compound	system	functional	remark	initial-state contribution to the O 1s binding energy shift from the average over O atoms in the defect-free film [eV]	O 1s binding energy shift without final-state effects, relative to the same atom in the absence of the defect [eV]
amorphous In-Zn oxide (In:Zn = 1:5)	O atom (bonded to 1 In and 3 Zn; 3.09 Å from the defect) at interstitial H (charge -1; as a hydroxyl; nearest metals Zn at 2.0 Å, Zn at 2.3 Å, Zn at 2.5 Å, Zn at 2.5 Å and Zn at 2.8 Å)	r2SCAN meta-GGA	not checked against measurements; a learned potential made the glass; it may ionize in a larger cell; metals trap two of the electrons, and in HSE06 such forms are almost never as stable as charge +1; without the cell's charged background, about 0.2 eV higher per unit of positive charge; with the core hole its sign may differ	0.18	0.07
a-Ga-Zn-O (cation ratio Ga:Zn = 5:1)	O atom (bonded to 3 Ga; 3.95 Å from the defect) at interstitial H (charge +1; as a hydroxyl; nearest metals Ga at 2.4 Å, Zn at 2.5 Å, Ga at 3.0 Å, Ga at 3.1 Å and Ga at 3.2 Å)	r2SCAN meta-GGA	not checked against measurements; a learned potential made the glass; without the cell's charged background, about 0.2 eV higher per unit of positive charge; with the core hole its sign may differ	-0.01	0.29
a-In-Zn-O (cation ratio In:Zn = 1:1)	O atom (bonded to 4 In; 3.80 Å from the defect) at interstitial H (charge -1; as a hydroxyl; nearest metals In at 2.5 Å, In at 2.5 Å, In at 2.7 Å, Zn at 2.8 Å and In at 2.9 Å)	r2SCAN meta-GGA	not checked against measurements; a learned potential made the glass; it may ionize in a larger cell; metals trap two of the electrons, and in HSE06 such forms are almost never as stable as charge +1; without the cell's charged background, about 0.2 eV higher per unit of positive charge; with the core hole its sign may differ	0.16	-0.35
amorphous indium gallium zinc oxide with an atomic ratio of In:Ga:Zn = 2:1:3	O atom (bonded to 4 Zn; 3.41 Å from the defect) at an O vacancy holding one H (charge +1; as H on metal; the missing O was bonded to 2 In and 2 Zn; nearest metals Zn at 2.0 Å, In at 2.3 Å, In at 2.3 Å, Zn at 3.0 Å and Zn at 3.1 Å)	r2SCAN meta-GGA	not checked against measurements; a learned potential made the glass; without the cell's charged background, about 0.2 eV higher per unit of positive charge; with the core hole its sign may differ	0.59	0.13
amorphous In-Ga-Zn oxide (In:Ga:Zn = 10:1:1)	O atom (bonded to 2 In, 1 Ga and 1 Zn; 3.49 Å from the defect) at an O vacancy holding one H (charge +1; as H on metal; the missing O was bonded to 2 In and 1 Ga; nearest metals In at 1.8 Å, In at 2.2 Å, Ga at 2.8 Å, In at 3.2 Å and In at 3.6 Å)	r2SCAN meta-GGA	not checked against measurements; a learned potential made the glass; without the cell's charged background, about 0.2 eV higher per unit of positive charge; with the core hole its sign may differ	0.70	0.15
a-In-Ga-O (cation ratio In:Ga = 1:5)	O atom (bonded to 1 In and 2 Ga; 2.43 Å from the defect) at an O vacancy (charge +2; the missing O was bonded to 3 Ga; nearest metals Ga at 1.7 Å, Ga at 2.1 Å, Ga at 2.2 Å, Ga at 2.5 Å and Ga at 3.3 Å)	r2SCAN meta-GGA	not checked against measurements; a learned potential made the glass; without the cell's charged background, about 0.2 eV higher per unit of positive charge; with the core hole its sign may differ	-0.31	-0.20
amorphous In-Ga oxide (In:Ga = 1:2)	O atom (bonded to 3 Ga; 3.24 Å from the defect) at an O vacancy holding one H (charge -1; as H on metal; the missing O was bonded to 3 Ga; nearest metals Ga at 1.9 Å, Ga at 2.1 Å, Ga at 2.4 Å, Ga at 2.7 Å and Ga at 3.4 Å)	r2SCAN meta-GGA	not checked against measurements; a learned potential made the glass; it may ionize in a larger cell; metals trap two of the electrons, and in HSE06 such forms are almost never as stable as charge +1; without the cell's charged background, about 0.2 eV higher per unit of positive charge; with the core hole its sign may differ	0.11	0.07
amorphous indium gallium zinc oxide with an atomic ratio of In:Ga:Zn = 3:1:2	O atom (bonded to 3 In and 1 Zn; 3.53 Å from the defect) at an O vacancy holding one H (charge +1; as H on metal; the missing O was bonded to 3 In and 1 Ga; nearest metals Ga at 1.9 Å, In at 2.2 Å, In at 2.3 Å, In at 2.7 Å and Zn at 3.0 Å)	r2SCAN meta-GGA	not checked against measurements; a learned potential made the glass; without the cell's charged background, about 0.2 eV higher per unit of positive charge; with the core hole its sign may differ	0.25	0.04
amorphous indium gallium zinc oxide with an atomic ratio of In:Ga:Zn = 2:1:2	O atom (bonded to 1 In, 1 Ga and 1 Zn; 3.25 Å from the defect) at an O vacancy with one H 2.2 Å away (charge -1; as H on metal; the missing O was bonded to 3 In and 1 Ga; the metals nearest to the vacant site are Ga at 1.6 Å, In at 2.2 Å, In at 2.5 Å, In at 2.5 Å and Ga at 3.4 Å)	r2SCAN meta-GGA	not checked against measurements; a learned potential made the glass; it may ionize in a larger cell; metals trap two of the electrons, and in HSE06 such forms are almost never as stable as charge +1; without the cell's charged background, about 0.2 eV higher per unit of positive charge; with the core hole its sign may differ	-0.18	0.34
amorphous indium gallium zinc oxide with an atomic ratio of In:Ga:Zn = 5:1:6	O atom (bonded to 1 In and 3 Zn; 3.02 Å from the defect) at two interstitial H from a split H2 (charge 0; as one H on metal and a hydroxyl; the metals nearest to either H are Zn at 1.7 Å, Zn at 1.8 Å, In at 2.7 Å, Zn at 2.7 Å and Zn at 2.7 Å)	r2SCAN meta-GGA	not checked against measurements; a learned potential made the glass; with the core hole its sign may differ	0.35	0.13
amorphous indium gallium zinc oxide with an atomic ratio of In:Ga:Zn = 3:2:1	O atom (neighbours Ga at 1.86 Å (which has 4 O), Ga at 1.94 Å (5 O), Zn at 2.05 Å (5 O), In at 2.36 Å (6 O); 2.26 Å from the defect) at an O vacancy (charge +2; the missing O was bonded to 1 In, 2 Ga and 1 Zn; nearest metals In at 2.3 Å, Ga at 2.3 Å, Ga at 2.4 Å, Zn at 2.9 Å and Ga at 3.0 Å)	r2SCAN meta-GGA	not checked against measurements; a learned potential made the glass; without the cell's charged background, about 0.2 eV higher per unit of positive charge; with the core hole its sign may differ	0.51	0.43
a-Ga-Zn-O (cation ratio Ga:Zn = 2:1)	O atom (bonded to 2 Ga and 1 Zn; 2.83 Å from the defect) at an O vacancy holding one H (charge +1; as H on metal; the missing O was bonded to 2 Ga and 1 Zn; nearest metals Ga at 1.6 Å, Zn at 2.4 Å, Ga at 2.4 Å, Ga at 3.1 Å and Ga at 3.1 Å)	r2SCAN meta-GGA	not checked against measurements; a learned potential made the glass; without the cell's charged background, about 0.2 eV higher per unit of positive charge; with the core hole its sign may differ	0.50	0.15
underdense amorphous InGaZnO4 of density 4.75 g/cm³	O atom (bonded to 1 In and 2 Ga; 3.43 Å from the defect) at two interstitial H from a split H2 (charge 0; as one H on metal and a hydroxyl; the metals nearest to either H are Zn at 1.9 Å, In at 1.9 Å, Ga at 2.4 Å, In at 2.5 Å and Zn at 3.2 Å)	r2SCAN meta-GGA	not checked against measurements; a learned potential made the glass; with the core hole its sign may differ	0.28	-0.07
amorphous indium gallium zinc oxide with an atomic ratio of In:Ga:Zn = 1:1:2	O atom (bonded to 1 In and 3 Zn; 3.28 Å from the defect) at interstitial H (charge +1; as a hydroxyl; nearest metals Zn at 2.3 Å, Zn at 2.4 Å, Ga at 2.8 Å, Zn at 3.1 Å and Ga at 3.2 Å)	r2SCAN meta-GGA	not checked against measurements; a learned potential made the glass; without the cell's charged background, about 0.2 eV higher per unit of positive charge; with the core hole its sign may differ	0.58	0.16
a-Ga-Zn-O (cation ratio Ga:Zn = 1:2)	O atom (bonded to 2 Ga and 1 Zn; 2.76 Å from the defect) at an O vacancy (charge +2; the missing O was bonded to 1 Ga and 3 Zn; nearest metals Ga at 1.8 Å, Zn at 2.2 Å, Zn at 2.3 Å, Zn at 2.3 Å and Zn at 3.1 Å)	r2SCAN meta-GGA	not checked against measurements; a learned potential made the glass; without the cell's charged background, about 0.2 eV higher per unit of positive charge; with the core hole its sign may differ	0.47	0.29
amorphous-phase Ga2O3	O atom (bonded to 3 Ga; 2.06 Å from the defect) at interstitial H (charge +1; as a hydroxyl; nearest metals Ga at 2.4 Å, Ga at 2.4 Å, Ga at 2.8 Å, Ga at 3.0 Å and Ga at 3.3 Å)	r2SCAN meta-GGA	not checked against measurements; a learned potential made the glass; without the cell's charged background, about 0.2 eV higher per unit of positive charge; with the core hole its sign may differ	0.41	0.14
amorphous In-Zn oxide (In:Zn = 1:3)	O atom (bonded to 2 In and 1 Zn; 3.59 Å from the defect) at an O vacancy holding one H (charge -1; as H on metal; the missing O was bonded to 3 In and 1 Zn; nearest metals In at 1.6 Å, In at 2.0 Å, Zn at 2.3 Å, In at 2.7 Å and In at 3.6 Å)	r2SCAN meta-GGA	not checked against measurements; a learned potential made the glass; it may ionize in a larger cell; metals trap two of the electrons, and in HSE06 such forms are almost never as stable as charge +1; without the cell's charged background, about 0.2 eV higher per unit of positive charge; with the core hole its sign may differ	-0.37	-0.09
amorphous In-Ga-Zn oxide (In:Ga:Zn = 3:1:1)	O atom (bonded to 3 In; 3.20 Å from the defect) at interstitial H (charge +1; as a hydroxyl; nearest metals Ga at 2.4 Å, In at 2.6 Å, Ga at 2.6 Å, In at 2.9 Å and In at 2.9 Å)	r2SCAN meta-GGA	not checked against measurements; a learned potential made the glass; without the cell's charged background, about 0.2 eV higher per unit of positive charge; with the core hole its sign may differ	-0.16	0.04
amorphous indium gallium zinc oxide with an atomic ratio of In:Ga:Zn = 2:3:1	O atom (bonded to 2 In and 1 Ga; 2.62 Å from the defect) at interstitial H (charge -1; as H on metal; nearest metals In at 1.9 Å, In at 2.0 Å, Ga at 2.7 Å, In at 3.1 Å and Zn at 3.2 Å)	r2SCAN meta-GGA	not checked against measurements; a learned potential made the glass; usually not the lowest form at this charge; includes a lasting rearrangement of the glass; without the cell's charged background, about 0.2 eV higher per unit of positive charge; with the core hole its sign may differ	-0.15	-0.22
amorphous indium gallium zinc oxide with an atomic ratio of In:Ga:Zn = 4:1:1	O atom (bonded to 3 In and 1 Zn; 2.73 Å from the defect) at an O vacancy holding two H (charge +2; as one H on metal and a hydroxyl; the missing O was bonded to 3 In; nearest metals In at 2.1 Å, In at 2.1 Å, In at 2.2 Å, In at 3.0 Å and In at 3.5 Å)	r2SCAN meta-GGA	not checked against measurements; a learned potential made the glass; the structure isn't a minimum in HSE06; without the cell's charged background, about 0.2 eV higher per unit of positive charge; with the core hole its sign may differ	0.82	0.41
a-In-Zn-O (cation ratio In:Zn = 1:2)	O atom (bonded to 2 In and 2 Zn; 3.46 Å from the defect) at interstitial H (charge +1; as a hydroxyl; nearest metals Zn at 2.5 Å, Zn at 2.5 Å, Zn at 2.7 Å, Zn at 2.7 Å and In at 2.8 Å)	r2SCAN meta-GGA	not checked against measurements; a learned potential made the glass; without the cell's charged background, about 0.2 eV higher per unit of positive charge; with the core hole its sign may differ	0.55	0.09
amorphous In-Ga-Zn oxide (In:Ga:Zn = 2:1:1)	O atom (bonded to 2 In, 1 Ga and 1 Zn; 2.79 Å from the defect) at an O vacancy with one H 2.3 Å away (charge -1; as H on metal; the missing O was bonded to 1 In, 1 Ga and 1 Zn; the metals nearest to the vacant site are Ga at 1.6 Å, In at 1.8 Å, Zn at 2.6 Å, Zn at 2.9 Å and Ga at 3.4 Å)	r2SCAN meta-GGA	not checked against measurements; a learned potential made the glass; metals trap two of the electrons, and in HSE06 such forms are almost never as stable as charge +1; without the cell's charged background, about 0.2 eV higher per unit of positive charge; with the core hole its sign may differ	0.36	0.10
a-In-Zn-O (cation ratio In:Zn = 5:1)	O atom (bonded to 3 In; 2.64 Å from the defect) at interstitial H (charge -1; as H on metal; nearest metals In at 1.8 Å, In at 1.9 Å, In at 3.0 Å, In at 3.5 Å and Zn at 3.6 Å)	r2SCAN meta-GGA	not checked against measurements; a learned potential made the glass; usually not the lowest form at this charge; without the cell's charged background, about 0.2 eV higher per unit of positive charge; with the core hole its sign may differ	-0.47	-0.10
a-In-Ga-O (cation ratio In:Ga = 2:1)	O atom (bonded to 3 In and 1 Ga; 3.09 Å from the defect) at an O vacancy (charge 0; the missing O was bonded to 1 In and 2 Ga; nearest metals Ga at 1.5 Å, In at 2.1 Å, Ga at 2.1 Å, In at 3.0 Å and In at 3.5 Å)	r2SCAN meta-GGA	not checked against measurements; a learned potential made the glass; with the core hole its sign may differ	0.27	-0.05
a-In-Ga-O (cation ratio In:Ga = 1:1)	O atom (bonded to 3 In and 1 Ga; 2.71 Å from the defect) at interstitial H (charge +1; as a hydroxyl; nearest metals Ga at 2.3 Å, Ga at 2.5 Å, In at 2.7 Å, In at 2.8 Å and Ga at 3.3 Å)	r2SCAN meta-GGA	not checked against measurements; a learned potential made the glass; includes a lasting rearrangement of the glass; without the cell's charged background, about 0.2 eV higher per unit of positive charge; with the core hole its sign may differ	0.82	0.07
amorphous indium gallium zinc oxide with an atomic ratio of In:Ga:Zn = 1:4:1	O atom (bonded to 3 Ga; 2.74 Å from the defect) at an O vacancy holding two H (charge 0; as two H on metals; the missing O was bonded to 1 In, 1 Ga and 1 Zn; nearest metals Ga at 1.7 Å, Zn at 2.1 Å, In at 2.3 Å, Ga at 3.3 Å and Ga at 3.7 Å)	r2SCAN meta-GGA	not checked against measurements; a learned potential made the glass; with the core hole its sign may differ	0.10	0.11
a-In-Zn-O (cation ratio In:Zn = 2:1)	O atom (bonded to 3 In and 1 Zn; 3.22 Å from the defect) at an O vacancy holding one H (charge +1; as H on metal; the missing O was bonded to 4 In; nearest metals In at 1.9 Å, In at 2.1 Å, In at 2.4 Å, In at 2.6 Å and In at 3.3 Å)	r2SCAN meta-GGA	not checked against measurements; a learned potential made the glass; without the cell's charged background, about 0.2 eV higher per unit of positive charge; with the core hole its sign may differ	0.01	0.04
a-Ga-Zn-O (cation ratio Ga:Zn = 1:5)	O atom (bonded to 1 Ga and 2 Zn; 3.20 Å from the defect) at interstitial H (charge -1; as a hydroxyl; nearest metals Zn at 2.3 Å, Zn at 2.5 Å, Zn at 2.8 Å, Zn at 3.0 Å and Zn at 3.4 Å)	r2SCAN meta-GGA	not checked against measurements; a learned potential made the glass; metals trap two of the electrons, and in HSE06 such forms are almost never as stable as charge +1; includes a lasting rearrangement of the glass; without the cell's charged background, about 0.2 eV higher per unit of positive charge; with the core hole its sign may differ	-0.13	-0.10
amorphous indium gallium zinc oxide with an atomic ratio of In:Ga:Zn = 1:3:6	O atom (bonded to 1 In, 1 Ga and 2 Zn; to 1 Ga and 2 Zn without the defect; 3.28 Å from the defect) at an O vacancy with one H 2.5 Å away (charge -1; as H on metal; the missing O was bonded to 1 Ga and 2 Zn; the metals nearest to the vacant site are Zn at 1.3 Å, Ga at 1.7 Å, Ga at 2.8 Å, Zn at 2.9 Å and Zn at 3.4 Å)	r2SCAN meta-GGA	not checked against measurements; a learned potential made the glass; metals trap two of the electrons, and in HSE06 such forms are almost never as stable as charge +1; without the cell's charged background, about 0.2 eV higher per unit of positive charge; with the core hole its sign may differ	0.10	0.45
amorphous-phase In2O3	O atom (bonded to 4 In; 3.07 Å from the defect) at an O vacancy (charge 0; the missing O was bonded to 4 In; nearest metals In at 2.0 Å, In at 2.2 Å, In at 2.5 Å, In at 2.5 Å and In at 3.4 Å)	r2SCAN meta-GGA	not checked against measurements; a learned potential made the glass; it may ionize in a larger cell; with the core hole its sign may differ	0.07	-0.08